Simulation summary

compound & space group & system & functional & remark & result & experiment \\
\hline
(11-28) SrGaGe surface & P6_3/mmc & - & r2SCAN & - & surface energy per unit area 0.70 J/m² & - \\
Bi3ScS6 & R-3 & - & AMSET without the carriers' screening of phonons (r2SCAN's bands fitted to HSE06's, with spin-orbit coupling) & - & fraction of hole scattering due to polar phonons in the pure crystal at 900 K 97 %; thermoelectric power factor (PF) anisotropy ratio, best/worst axis, with hole doping optimized for the best axis (AMSET, T = 900 K) 2.2; doping-optimised p-type AMSET power factor along the most favourable axis at 900 K 4.7 μW/(cm K²); AMSET-predicted p-type electrical conductivity at a carrier density of 10¹⁹ cm⁻³ and T = 900 K 2 S/cm; μp from AMSET at 900 K and 10¹⁹ holes/cm³ 1 cm² V⁻¹ s⁻¹ & - \\
(0001) Pd6Te surface & R-3m & - & r2SCAN & - & E_vac − EF 4.70 eV & - \\
UCoSn & P-62m & - & r2SCAN & - & shear modulus of elasticity 57 GPa; E-modulus 146 GPa & - \\
PdSiS3 & C2/m & (001) surface & r2SCAN & - & VBM depth below vacuum 6.31 eV & - \\
Zr(SO4)2 & Pnma & - & r2SCAN+rVV10 & - & K0 90 GPa & - \\
CaSc2O4 & Pnma & - & Meep, on r2SCAN with the gap of HSE06 & - & wire grid polarizer contrast ratio at 193 nm 7.1 dB; TM transmittance of the wire-grid polarizer at 193 nm 45 % & - \\
Sc7In3 & Cmmm & - & r2SCAN & - & ΔHf -0.38 eV atom⁻¹ & - \\
K5NbO5 & Pbcm & - & Boltzmann equation in r2SCAN & - & ratio of coherence conductivity κc to total lattice thermal conductivity κL at 300 K (BTE with the r2SCAN functional) 41.58 %; lattice thermal conductivity anisotropy ratio κ_max/κ_min at 300 K (BTE, r2SCAN) 1.23; minimum principal component of κph(300 K) from the BTE at the r²SCAN level 0.91 W/mK; r2SCAN average phonon linewidth-to-frequency ratio at 300 K 5.3 %; orientationally averaged κ_lat at 300 K from r2SCAN 1.01 W/mK & - \\
Nb3N2 & R-3c & temperature: 300, mass of: N, mass: 35.0 & Boltzmann equation in r2SCAN, with N's mass set to 35 & without scattering by electrons; metallic, and in good metals electrons carry most of the heat; the lattice part leaves out scattering by electrons, so may be too high & r2SCAN lattice thermal conductivity κ_lat in the b direction at 300 K from the Boltzmann transport equation with one element's mass altered 31.57 W/mK; c-axis lattice thermal conductivity at 300 K from the Boltzmann transport equation in r2SCAN with the atomic mass of one element altered 31.21 W/mK & - \\
rock-salt CaO & Fm-3m & - & r2SCAN & - & r2SCAN phonon thermal conductivity in the a direction at 300 K from Boltzmann transport theory 28.28 W/mK; κph(300 K) parallel to b from the Peierls–Boltzmann equation at the r²SCAN level 28.28 W/mK; phonon thermal conductivity along the c axis at 300 K from r2SCAN Boltzmann transport calculations 28.28 W/mK; cutoff MFP giving half of the total lattice thermal conductivity at 300 K by the BTE with the r2SCAN meta-GGA 33.6 nm; mean κ_lat at 300 K with no phonon–isotope scattering (r2SCAN phonon BTE) 29.50 W/mK; four-phonon scattering fraction for heat-carrying modes at 300 K from the Boltzmann transport equation with r2SCAN 10.3 % & thermal conductivity 14 W/(m K) (ceramic, pore-free), thermal conductivity 13.9 W/(m K) (ceramic, pore-free) \\
Ca5Cu2N4 & P4/ncc & - & r2SCAN+rVV10 & - & shear modulus of elasticity 36 GPa; E-modulus 92 GPa & - \\
ScV2O6 & Cm & - & HSE06 & - & mean free path above which phonons carry half of the heat at 300 K (Boltzmann transport, HSE06) 5.7 nm; proportion of heat-carrying phonon scattering due to 4-phonon interactions at 300 K (Peierls-Boltzmann equation, HSE06 hybrid functional) 15.6 %; HSE06 lattice thermal conductivity for 50 nm grains normalized to the bulk value at 300 K 82.6 % & - \\
Ti3TlN & Pm-3m & wavelength: 633, thickness: 10 & PBEsol, for the best-conducting or the mean polarisation & above a zero of ε1 at 3.23 eV that is too damped to count & energy ħω_pl of the lowest plasma resonance (highest-conductivity or mean polarisation) 12.00 eV & - \\
apatite Ca5(PO4)3F & - & - & DD-RSH-CAM & - & calculated energy band gap 9.86 eV & - \\
(102) Mg3HgTe4 surface & I-42m & - & r2SCAN+rVV10 & - & VBM depth below vacuum 5.84 eV & - \\